DFT results

At the DFT (r2SCAN) level, Y2IrPdSi4 (space group Amm2, no. 38) shows a L* value of 76, an a* value of -4, a b* (CIELAB color) of 6 and a CIELAB chroma of 7.

At the r2SCAN+rVV10 level, ZrInBi (space group I4/mmm, no. 139) shows a L* value of 78, an a* value of -2, a b* (CIELAB color) of 2 and a CIELAB chroma of 3.

At the DFT (r2SCAN) level, Pd2MnSi (space group Cmcm, no. 63) shows a L* value of 76, an a* value of 0.00, a b* (CIELAB color) of 3 and a CIELAB chroma of 3.

According to DFT (r2SCAN), YPd6Au6 (space group Immm, no. 71) has a L* value of 80, an a* value of 0.00, a b* (CIELAB color) of 6 and a CIELAB chroma of 7.

At the DFT (r2SCAN) level, Ta3Cr2Ru (space group P4/mmm, no. 123) shows a L* value of 80, an a* value of -1, a b* (CIELAB color) of 0.00 and a CIELAB chroma of 1.

At the DFT (r2SCAN) level, ordered In0.5Ga4.5Sn (space group P4/mmm, no. 123) shows a L* value of 96, an a* value of 0.00, a b* (CIELAB color) of 1 and a CIELAB chroma of 1.

At the DFT (r2SCAN) level, Ta3FeRu2 (space group Cmmm, no. 65) shows a L* value of 77, an a* value of 0.00, a b* (CIELAB color) of -1 and a CIELAB chroma of 1.

At the r2SCAN+rVV10 level, AgCuGe2Te4 (space group Fmm2, no. 42) shows a L* value of 65, an a* value of 2, a b* (CIELAB color) of -2 and a CIELAB chroma of 3.

According to DFT (r2SCAN), Cu2Au8Ge (space group Immm, no. 71) has a L* value of 85, an a* value of 0.00, a b* (CIELAB color) of 11 and a CIELAB chroma of 11.

At the DFT (r2SCAN) level, Ti5RuIr4 (space group P4/mmm, no. 123) shows a L* value of 75, an a* value of -2, a b* (CIELAB color) of -5 and a CIELAB chroma of 5.

According to DFT (r2SCAN), La2Cu2Sn3 (space group Cmcm, no. 63) has a L* value of 77, an a* value of 2, a b* (CIELAB color) of 1 and a CIELAB chroma of 2.

According to DFT (r2SCAN), MgAu3Al (space group Pmmm, no. 47) has a L* value of 90, an a* value of 0.00, a b* (CIELAB color) of 3 and a CIELAB chroma of 3.

According to DFT (r2SCAN), CaPtSn2 (space group Cmcm) has a L* value of 78, an a* value of -2, a b* (CIELAB color) of 0.00 and a CIELAB chroma of 2.

At the DFT (r2SCAN) level, HfZr2InB (space group P4/mmm, no. 123) shows a L* value of 76, an a* value of 3, a b* (CIELAB color) of -11 and a CIELAB chroma of 12.

According to DFT (r2SCAN), SrPd2Pt (space group R-3m, no. 166) has a L* value of 80, an a* value of -1, a b* (CIELAB color) of 4 and a CIELAB chroma of 4.

At the DFT (r2SCAN) level, Ag2AsS2 (space group C2/m, no. 12) shows a L* value of 54, an a* value of 4, a b* (CIELAB color) of -5 and a CIELAB chroma of 6.